a-HfO₂/a-InGa₃Zn₂O₈ interface with a nearby oxygen vacancy, 2.0 Å into the amorphous HfO2 from interface 2, at a site bonded to 3 Hf / DFT (r2SCAN) (remark: one site in one model; shallow levels aren't counted; a lower structure may be missing) / equilibrium charge state over the entire bandgap of amorphous InGa₃Zn₂O₈ 2 e